Relaxed structures from a DFT study of these cases:
- the reaction Hf* + F* + HNMe2(g) → Hf(NMe2)* + HF(g) at the added Hf atom (originally bonded to 6 F) on HfF4(100) with one added HfF4 unit
- the reaction Hf(NMe2)* + 3 F* → HfF3(NMe2)(g) at the added Hf atom (originally bonded to 6 F) on HfF4(100) with one added HfF4 unit
- the reaction Hf* + 4 F* → HfF4(g) at the added Hf atom (originally bonded to 6 F) on HfF4(100) with one added HfF4 unit
- the reaction Hf* + 4 F* + HNMe2(g) → HfF3(NMe2)(g) + HF(g) at the added Hf atom (originally bonded to 6 F) on HfF4(100) with one added HfF4 unit
- the etch reaction HfF4(s) + HNMe2(g) → HfF3(NMe2)(g) + HF(g) of bulk HfF4 (C2/c)
- the reaction Hf* + F* + Ga(NMe2)3(g) → Hf(NMe2)* + GaF(NMe2)2(g) at the added Hf atom (originally bonded to 6 F) on HfF4(100) with one added HfF4 unit
- the reaction Hf* + 4 F* + Ga(NMe2)3(g) → HfF3(NMe2)(g) + GaF(NMe2)2(g) at the added Hf atom (originally bonded to 6 F) on HfF4(100) with one added HfF4 unit
- the added Hf atom (originally bonded to 6 F) carrying 1 NMe2 (the surface has 1 F fewer) on HfF4(100) with one added HfF4 unit

They can include metastable forms and reference structures, such as a clean host or a free molecule. Learned potentials proposed many of the starting structures, and made any amorphous part.

A slab (C2F131H6Hf33N), relaxed in r2SCAN+rVV10 with the first 54 atoms held:
173
Lattice="12.5099 0 0 -3.1301 12.1119 0 0 0 35" pbc="T T F"
F 6.862 3.337 6
F -0.847 4.198 6.009
F -0.958 9.393 6
F 3.844 10.254 6.009
F 12.185 1.041 6.611
F 3.534 3.062 6.595
F 4.365 7.097 6.611
F 8.224 9.118 6.595
F 9.27 5.714 6.898
F 1.45 11.769 6.898
F 7.005 0.626 7.086
F -0.815 6.682 7.086
F 9.272 3.13 7.294
F 1.452 9.186 7.294
Hf 7.364 2.529 7.61
Hf 10.753 4.718 7.566
Hf -0.456 8.585 7.61
Hf 2.933 10.774 7.566
F 1.586 2.205 8.095
F 6.276 8.261 8.095
F 4.196 5.037 8.199
F 8.885 11.093 8.199
F 5.468 2.561 8.308
F 10.158 8.617 8.308
F 11.482 2.902 8.389
F 3.661 8.958 8.389
Hf -0.117 1.059 8.47
Hf 3.429 3.119 8.461
Hf 4.573 7.115 8.47
Hf 8.118 9.175 8.461
F 7.421 4.031 8.985
F -0.319 5.206 9.028
F -0.399 10.087 8.985
F 4.371 11.262 9.028
F 1.973 4.347 9.243
F 6.662 10.404 9.243
F 10.512 0.708 9.254
F 3.602 1.217 9.28
F 8.157 1.512 9.276
F 6.129 6.044 9.302
F 2.691 6.764 9.254
F 8.292 7.274 9.28
F 0.337 7.568 9.277
F -1.691 12.1 9.302
F 9.638 5.04 9.384
F 1.818 11.096 9.384
F 0.243 1.979 10.409
F 4.248 3.604 10.396
Hf 7.881 5.522 10.368
Hf 1.084 5.927 10.354
F 4.932 8.034 10.409
F 8.938 9.661 10.396
Hf 0.06 11.578 10.368
Hf 5.774 11.983 10.354
F 7.175 0.335 11.421
F 6.292 4.589 11.42
F 2.77 5.386 11.431
F -0.668 6.393 11.399
F 0.854 9.916 11.381
F 5.278 10.254 11.449
F -1.52 10.653 11.42
F 7.438 11.436 11.425
F 4.66 0.39 11.503
F 2.286 0.934 11.506
F 9.458 1.518 11.518
F 8.689 3.912 11.457
F 0.606 4.204 11.472
F 9.351 6.426 11.523
F 6.975 6.971 11.521
F 1.626 7.549 11.538
F -0.027 0.387 12.272
Hf 0.913 2.268 12.333
Hf 4.389 4.418 12.317
F 4.696 6.43 12.329
Hf 5.606 8.327 12.333
F 7.473 9.126 12.349
Hf 9.068 10.481 12.3
F 2.797 3.074 12.39
F 5.202 2.57 12.731
F 3.615 8.589 12.743
F 9.861 8.627 12.737
F 11.439 2.582 12.776
F 2.593 10.795 12.922
Hf 5.976 0.699 13.123
F 7.568 2.048 13.14
Hf 9.424 2.866 13.129
Hf 10.656 6.777 13.131
F -0.266 8.159 13.14
Hf 1.617 8.954 13.078
F 10.34 4.76 13.159
F -0.112 5.772 13.794
F 0.326 10.38 13.808
F 8.037 4.229 13.928
F 5.654 4.763 13.947
F 5.596 9.681 13.931
F -2.162 10.84 13.904
F 4.081 0.551 13.982
F 9.734 0.935 14.006
F 1.541 1.144 13.97
F 0.976 3.569 14
F 3.153 4.919 14.02
F 8.685 6.612 13.993
F 6.272 7.277 14.04
F 7.872 10.926 13.97
F 4.45 11.821 14.021
F 1.91 7.148 14.102
F 2.441 9.466 15.011
Hf -0.662 11.711 15.037
F 6.129 1.41 15.094
F 10.012 3.137 15.074
Hf 1.397 5.306 15.059
Hf 7.157 5.687 15.079
F -1.728 7.361 15.065
Hf 6.159 11.304 15.106
F -0.943 9.743 15.775
F 2.813 1.375 16.046
F -0.291 4.374 16.019
F 6.987 9.677 16.065
F 6.734 3.857 16.154
F 8.839 5.153 16.175
F 5.404 6.019 16.181
F 0.424 6.702 16.171
F 4.519 10.447 16.201
F 1.035 11.311 16.203
F 8.423 0.744 16.251
F 2.141 3.895 16.418
F 2.813 6.295 16.35
F 7.545 7.225 16.432
F -2.196 11.873 16.401
F 7.634 12.038 16.392
Hf 2.583 10.197 16.941
Hf 6.958 1.984 16.989
Hf 10.438 4.09 16.982
F 1.107 8.82 16.995
F 11.317 2.191 17.083
F 4.927 2.362 17.121
Hf -0.908 8.056 17.067
F 10.757 6.098 17.282
F 9.613 8.463 17.255
F 6.25 0.017 17.387
F 8.749 2.937 17.394
F 3.613 8.509 17.559
Hf 3.026 2.59 17.782
Hf 4.175 6.527 17.814
Hf 12.108 0.459 17.919
F 1.061 1.951 17.929
Hf 7.575 8.734 17.901
F 4.077 4.522 17.96
F -0.881 9.868 18.207
F 8.596 10.543 18.179
F 3.392 0.703 18.387
F 5.935 7.271 18.363
F 6.129 9.814 18.537
F 10.719 4.024 18.838
F -0.3 7.484 18.768
F 1.718 10.459 18.781
F 6.804 2.123 18.857
F -2.049 11.946 19.305
F 10.965 0.798 19.362
F 3.307 6.571 19.474
F 8.222 7.979 19.507
F 2.778 3.021 19.596
Hf -0.161 11.115 19.712
H -2.236 9.034 20.102
F 4.021 0.075 20.867
C -1.756 8.956 21.075
H -1.418 7.923 21.199
N -0.64 9.889 21.194
H 9.995 9.17 21.837
C -0.05 9.832 22.524
H 0.758 10.555 22.616
H 0.346 8.829 22.719
H -0.804 10.048 23.288

A slab (C2F131H6Hf33N), relaxed in r2SCAN+rVV10 with the first 54 atoms held:
173
Lattice="12.5099 0 0 -3.1301 12.1119 0 0 0 35" pbc="T T F"
F 6.862 3.337 6
F -0.847 4.198 6.009
F -0.958 9.393 6
F 3.844 10.254 6.009
F 12.185 1.041 6.611
F 3.534 3.062 6.595
F 4.365 7.097 6.611
F 8.224 9.118 6.595
F 9.27 5.714 6.898
F 1.45 11.769 6.898
F 7.005 0.626 7.086
F -0.815 6.682 7.086
F 9.272 3.13 7.294
F 1.452 9.186 7.294
Hf 7.364 2.529 7.61
Hf 10.753 4.718 7.566
Hf -0.456 8.585 7.61
Hf 2.933 10.774 7.566
F 1.586 2.205 8.095
F 6.276 8.261 8.095
F 4.196 5.037 8.199
F 8.885 11.093 8.199
F 5.468 2.561 8.308
F 10.158 8.617 8.308
F 11.482 2.902 8.389
F 3.661 8.958 8.389
Hf -0.117 1.059 8.47
Hf 3.429 3.119 8.461
Hf 4.573 7.115 8.47
Hf 8.118 9.175 8.461
F 7.421 4.031 8.985
F -0.319 5.206 9.028
F -0.399 10.087 8.985
F 4.371 11.262 9.028
F 1.973 4.347 9.243
F 6.662 10.404 9.243
F 10.512 0.708 9.254
F 3.602 1.217 9.28
F 8.157 1.512 9.276
F 6.129 6.044 9.302
F 2.691 6.764 9.254
F 8.292 7.274 9.28
F 0.337 7.568 9.277
F -1.691 12.1 9.302
F 9.638 5.04 9.384
F 1.818 11.096 9.384
F 0.243 1.979 10.409
F 4.248 3.604 10.396
Hf 7.881 5.522 10.368
Hf 1.084 5.927 10.354
F 4.932 8.034 10.409
F 8.938 9.661 10.396
Hf 0.06 11.578 10.368
Hf 5.774 11.983 10.354
F 6.281 4.598 11.411
F 2.779 5.395 11.422
F -0.677 6.333 11.391
F 5.283 10.26 11.443
F -1.531 10.657 11.413
F 7.454 11.456 11.417
F 7.182 0.336 11.455
F 4.685 0.407 11.472
F 2.293 0.937 11.507
F 9.429 1.522 11.527
F 8.665 3.91 11.459
F 0.611 4.203 11.463
F 9.348 6.439 11.523
F 6.979 6.981 11.504
F 1.632 7.545 11.536
F 0.825 9.956 11.45
F -0.002 0.385 12.305
Hf 0.91 2.279 12.336
Hf 4.387 4.425 12.324
Hf 5.608 8.327 12.33
F 7.466 9.147 12.34
Hf 9.072 10.486 12.303
F 2.789 3.086 12.393
F 4.695 6.443 12.358
F 3.603 8.602 12.704
F 9.843 8.626 12.738
F 5.174 2.562 12.751
F 11.427 2.554 12.772
F -0.278 8.135 12.984
F 2.519 10.802 12.964
Hf 5.956 0.701 13.13
Hf 9.417 2.874 13.14
F 10.376 4.744 13.084
Hf 10.665 6.768 13.091
Hf 1.616 8.931 13.104
F 7.546 2.063 13.213
F 3.999 0.451 13.887
F 8.076 4.282 13.928
F 5.675 4.753 13.922
F 5.577 9.679 13.918
F -2.105 10.823 13.908
F 9.717 0.938 14.006
F 1.574 1.204 13.983
F 0.923 3.625 13.967
F 3.136 4.932 14.01
F -0.195 5.827 13.97
F 6.374 7.272 13.994
F 7.884 10.95 13.967
F 4.408 11.809 14.037
F 8.821 6.614 14.086
F 0.296 10.151 14.098
F 1.848 7.158 14.169
F -1.614 7.635 15.012
F 2.589 9.432 14.976
F 5.997 1.378 15.125
F 10.026 3.169 15.076
Hf 1.429 5.265 15.147
Hf 7.15 5.696 15.119
Hf 6.141 11.307 15.097
Hf -0.667 11.756 15.063
F 7.017 9.667 15.978
F 2.929 1.349 16.099
F 6.75 3.834 16.114
F -0.315 4.373 16.1
F 5.358 6.034 16.061
F 1.089 11.318 16.143
F 0.801 0.072 16.217
F 8.354 0.78 16.188
F 8.898 5.202 16.229
F -1.157 10.033 16.21
F 4.577 10.433 16.247
F 2.091 3.707 16.317
F 2.851 6.124 16.405
F 0.449 6.642 16.35
F 7.52 7.2 16.446
F 7.526 12.055 16.431
F 0.95 8.88 16.752
Hf -0.973 8.063 16.904
Hf 2.613 10.136 16.884
Hf 6.923 1.975 17.009
Hf 10.416 4.087 17.032
F 11.251 2.201 17.126
F 9.575 8.394 17.155
F 4.928 2.448 17.33
F 8.728 2.944 17.383
F 3.108 12.082 17.398
F 10.855 6.195 17.46
F 3.406 8.434 17.504
Hf 12.072 0.446 17.901
Hf 2.965 2.497 17.882
Hf 4.326 6.35 17.932
Hf 7.544 8.825 17.864
F 0.994 1.985 18.019
F 8.786 10.528 17.968
F 5.742 7.823 18.081
F 3.455 4.452 18.186
F 3.38 0.483 18.361
F 5.798 5.3 18.546
F 6.384 10.204 18.533
F -0.714 8.954 18.661
F 1.634 10.314 18.712
F 6.946 1.968 18.886
F 10.684 4.064 18.888
F -2 11.846 19.102
F 11.006 0.737 19.41
F 8.179 8.017 19.444
F 3.436 6.768 19.545
Hf -0.169 10.962 19.667
H 5.362 0.507 19.83
F 2.894 2.546 19.769
C 5.105 0.515 20.886
F -1.215 10.031 20.932
H 4.963 1.557 21.188
N 0.77 11.844 21.153
H 5.958 0.104 21.438
C 0.465 11.812 22.576
H -0.427 11.219 22.763
H 3.43 0.718 22.945
H 1.302 11.382 23.137

A slab (C2F131H6Hf33N), relaxed in r2SCAN+rVV10 with the first 54 atoms held:
173
Lattice="12.5099 0 0 -3.1301 12.1119 0 0 0 35" pbc="T T F"
F 6.862 3.337 6
F -0.847 4.198 6.009
F -0.958 9.393 6
F 3.844 10.254 6.009
F 12.185 1.041 6.611
F 3.534 3.062 6.595
F 4.365 7.097 6.611
F 8.224 9.118 6.595
F 9.27 5.714 6.898
F 1.45 11.769 6.898
F 7.005 0.626 7.086
F -0.815 6.682 7.086
F 9.272 3.13 7.294
F 1.452 9.186 7.294
Hf 7.364 2.529 7.61
Hf 10.753 4.718 7.566
Hf -0.456 8.585 7.61
Hf 2.933 10.774 7.566
F 1.586 2.205 8.095
F 6.276 8.261 8.095
F 4.196 5.037 8.199
F 8.885 11.093 8.199
F 5.468 2.561 8.308
F 10.158 8.617 8.308
F 11.482 2.902 8.389
F 3.661 8.958 8.389
Hf -0.117 1.059 8.47
Hf 3.429 3.119 8.461
Hf 4.573 7.115 8.47
Hf 8.118 9.175 8.461
F 7.421 4.031 8.985
F -0.319 5.206 9.028
F -0.399 10.087 8.985
F 4.371 11.262 9.028
F 1.973 4.347 9.243
F 6.662 10.404 9.243
F 10.512 0.708 9.254
F 3.602 1.217 9.28
F 8.157 1.512 9.276
F 6.129 6.044 9.302
F 2.691 6.764 9.254
F 8.292 7.274 9.28
F 0.337 7.568 9.277
F -1.691 12.1 9.302
F 9.638 5.04 9.384
F 1.818 11.096 9.384
F 0.243 1.979 10.409
F 4.248 3.604 10.396
Hf 7.881 5.522 10.368
Hf 1.084 5.927 10.354
F 4.932 8.034 10.409
F 8.938 9.661 10.396
Hf 0.06 11.578 10.368
Hf 5.774 11.983 10.354
F 7.171 0.33 11.42
F 6.289 4.591 11.421
F 2.768 5.388 11.434
F -0.665 6.385 11.403
F 0.86 9.928 11.397
F 5.279 10.254 11.448
F -1.518 10.653 11.417
F 7.441 11.439 11.425
F 4.665 0.384 11.502
F 2.289 0.934 11.508
F 9.453 1.519 11.514
F 8.683 3.91 11.453
F 0.609 4.203 11.473
F 9.348 6.426 11.526
F 6.974 6.971 11.519
F 1.631 7.558 11.525
F -0.021 0.385 12.28
Hf 0.913 2.269 12.335
Hf 4.386 4.419 12.319
F 4.692 6.433 12.336
Hf 5.608 8.328 12.332
F 7.474 9.128 12.346
Hf 9.071 10.481 12.299
F 2.794 3.075 12.391
F 5.196 2.569 12.734
F 3.616 8.598 12.745
F 9.861 8.625 12.722
F 11.438 2.583 12.765
F 2.582 10.793 12.971
Hf 5.975 0.699 13.121
F 7.564 2.051 13.137
Hf 9.423 2.867 13.124
F 10.336 4.76 13.147
Hf 10.654 6.778 13.135
F -0.262 8.15 13.119
Hf 1.617 8.944 13.083
F -0.134 5.771 13.823
F 0.324 10.348 13.846
F 8.039 4.227 13.93
F 5.654 4.762 13.945
F 5.602 9.679 13.927
F -2.148 10.824 13.904
F 4.066 0.546 13.971
F 9.744 0.942 13.998
F 1.541 1.151 13.977
F 0.967 3.575 14.003
F 3.154 4.905 14.031
F 8.696 6.606 14.008
F 6.284 7.278 14.033
F 7.88 10.925 13.971
F 4.467 11.826 13.997
F 1.92 7.119 14.071
F -1.728 7.434 15.049
F 2.412 9.408 15.049
Hf -0.663 11.715 15.041
F 6.122 1.394 15.09
F 10.035 3.144 15.066
Hf 1.398 5.308 15.07
Hf 7.151 5.686 15.08
Hf 6.164 11.309 15.097
F -0.925 9.793 15.868
F 2.816 1.347 16.08
F 6.718 3.857 16.148
F -0.261 4.396 16.059
F 0.431 6.766 16.131
F 6.972 9.686 16.071
F 8.414 0.747 16.228
F 8.812 5.129 16.183
F 5.388 6.038 16.165
F 4.502 10.448 16.172
F 1.067 11.322 16.192
F 2.162 3.882 16.422
F 2.8 6.295 16.364
F 7.534 7.219 16.435
F -2.234 11.893 16.361
F 7.62 12.065 16.377
Hf 2.591 10.203 16.944
Hf 6.955 1.987 16.981
Hf 10.437 4.086 16.977
F 11.353 2.214 17.096
F 4.927 2.371 17.098
Hf -0.929 8.051 17.086
F 1.105 8.85 17.121
F 10.728 6.1 17.199
F 9.595 8.466 17.238
F 6.277 0.02 17.391
F 8.752 2.919 17.384
F 3.625 8.517 17.57
Hf 3.037 2.588 17.804
Hf 4.177 6.524 17.819
Hf 12.103 0.444 17.92
Hf 7.56 8.722 17.909
F 1.094 1.912 17.967
F 4.106 4.528 17.958
F 8.53 10.541 18.148
F 3.503 0.716 18.431
F 5.946 7.22 18.389
F -0.915 9.77 18.357
F 6.077 9.763 18.535
F -0.337 7.339 18.737
F 10.678 4.066 18.836
F 1.74 10.586 18.811
F 6.788 2.133 18.85
F -2.094 11.839 19.23
F 10.935 0.802 19.34
F 3.266 6.58 19.46
F 8.244 8.015 19.516
F 2.783 3.093 19.592
Hf -0.125 11.135 19.729
H 1.124 8.419 20.099
F 2.94 0.462 20.959
C 0.804 8.603 21.123
N 0.108 9.88 21.25
H 0.156 7.77 21.412
H 1.689 8.594 21.77
C -0.216 10.153 22.644
H -0.713 11.114 22.747
H -0.874 9.37 23.037
H 0.694 10.163 23.256

A slab (C2F131H6Hf33N), relaxed in r2SCAN+rVV10 with the first 54 atoms held:
173
Lattice="12.5099 0 0 -3.1301 12.1119 0 0 0 35" pbc="T T F"
F 6.862 3.337 6
F -0.847 4.198 6.009
F -0.958 9.393 6
F 3.844 10.254 6.009
F 12.185 1.041 6.611
F 3.534 3.062 6.595
F 4.365 7.097 6.611
F 8.224 9.118 6.595
F 9.27 5.714 6.898
F 1.45 11.769 6.898
F 7.005 0.626 7.086
F -0.815 6.682 7.086
F 9.272 3.13 7.294
F 1.452 9.186 7.294
Hf 7.364 2.529 7.61
Hf 10.753 4.718 7.566
Hf -0.456 8.585 7.61
Hf 2.933 10.774 7.566
F 1.586 2.205 8.095
F 6.276 8.261 8.095
F 4.196 5.037 8.199
F 8.885 11.093 8.199
F 5.468 2.561 8.308
F 10.158 8.617 8.308
F 11.482 2.902 8.389
F 3.661 8.958 8.389
Hf -0.117 1.059 8.47
Hf 3.429 3.119 8.461
Hf 4.573 7.115 8.47
Hf 8.118 9.175 8.461
F 7.421 4.031 8.985
F -0.319 5.206 9.028
F -0.399 10.087 8.985
F 4.371 11.262 9.028
F 1.973 4.347 9.243
F 6.662 10.404 9.243
F 10.512 0.708 9.254
F 3.602 1.217 9.28
F 8.157 1.512 9.276
F 6.129 6.044 9.302
F 2.691 6.764 9.254
F 8.292 7.274 9.28
F 0.337 7.568 9.277
F -1.691 12.1 9.302
F 9.638 5.04 9.384
F 1.818 11.096 9.384
F 0.243 1.979 10.409
F 4.248 3.604 10.396
Hf 7.881 5.522 10.368
Hf 1.084 5.927 10.354
F 4.932 8.034 10.409
F 8.938 9.661 10.396
Hf 0.06 11.578 10.368
Hf 5.774 11.983 10.354
F 7.166 0.32 11.42
F 8.669 3.906 11.439
F 6.284 4.592 11.416
F 2.77 5.395 11.432
F -0.667 6.381 11.404
F 0.854 9.961 11.448
F 5.291 10.254 11.444
F -1.525 10.654 11.419
F 7.456 11.445 11.415
F 4.672 0.384 11.503
F 2.29 0.926 11.512
F 9.448 1.513 11.517
F 0.604 4.207 11.471
F 9.347 6.452 11.502
F 6.97 6.964 11.532
F 1.616 7.567 11.515
F -0.01 0.387 12.308
Hf 0.913 2.268 12.333
Hf 4.387 4.422 12.316
F 4.684 6.44 12.347
Hf 5.604 8.328 12.336
Hf 9.074 10.483 12.306
F 2.783 3.08 12.363
F 7.478 9.123 12.355
F 5.171 2.571 12.745
F 11.435 2.581 12.745
F 3.605 8.616 12.717
F 9.872 8.633 12.73
Hf 5.973 0.709 13.122
F 7.552 2.082 13.115
Hf 9.424 2.875 13.116
F 10.337 4.761 13.061
Hf 10.646 6.771 13.108
F -0.26 8.121 13.129
Hf 1.615 8.931 13.115
F 2.549 10.803 13.064
F 8.069 4.247 13.934
F 5.678 4.768 13.933
F -0.191 5.761 13.885
F 5.586 9.683 13.915
F 0.275 10.281 13.947
F -2.143 10.827 13.931
F 4.047 0.524 13.966
F 9.749 0.989 14.02
F 1.576 1.181 13.998
F 0.943 3.583 13.986
F 3.174 4.861 14.019
F 8.695 6.615 13.989
F 1.926 7.031 14.003
F 7.867 10.948 13.951
F 4.491 11.862 13.954
F 6.263 7.274 14.059
F 10.08 3.235 15.035
F -1.741 7.425 15.045
F 2.328 9.261 15.049
F 6.102 1.424 15.075
Hf 1.413 5.293 15.052
Hf 7.159 5.688 15.085
Hf 6.151 11.32 15.085
Hf -0.652 11.736 15.065
F 6.968 9.686 16.034
F 2.906 1.337 16.142
F 6.796 3.849 16.115
F -0.21 4.429 16.12
F -1.028 9.899 16.081
F 4.497 10.51 16.132
F 8.412 0.779 16.214
F 8.888 5.222 16.197
F 5.403 5.901 16.229
F 0.486 6.812 16.157
F 1.058 11.294 16.215
F 2.226 3.817 16.311
F -2.271 12.021 16.307
F 2.808 6.173 16.35
F 7.485 7.223 16.435
F 7.591 12.047 16.361
Hf 6.957 1.991 16.989
F 11.297 2.222 16.979
Hf 10.454 4.104 16.979
Hf -0.954 8.061 16.988
Hf 2.628 10.189 16.986
F 4.93 2.481 17.139
F 3.725 8.377 17.15
F 9.561 8.519 17.067
F 6.205 0.085 17.336
F 0.982 8.947 17.262
F 8.773 2.956 17.369
F 10.865 6.129 17.357
F 1.032 2.062 17.803
Hf 3.013 2.596 17.785
Hf 4.175 6.535 17.814
Hf 12.06 0.514 17.879
Hf 7.587 8.766 17.878
F 8.612 10.584 18.134
F 3.888 4.518 18.165
F 5.923 7.259 18.398
F 6.134 9.827 18.511
F 3.435 0.797 18.598
F 10.773 4.003 18.826
F -0.961 8.241 18.846
F 6.829 2.175 18.852
F 2.711 10.121 18.85
F 0.97 0.076 19.248
F 10.794 0.869 19.219
F 3.166 6.783 19.374
F 8.303 7.992 19.435
F 2.553 2.791 19.691
Hf 2.558 0.645 20.677
F -0.444 10.9 20.995
F 4.196 1.331 21.341
H 9.363 11.72 21.789
H 11.611 1.129 21.994
N 1.208 1.314 21.97
C -0.002 0.574 22.297
H 0.438 3.252 22.319
H 2.205 3.116 22.401
C 1.268 2.606 22.633
H -0.063 0.386 23.375
H 1.21 2.486 23.721
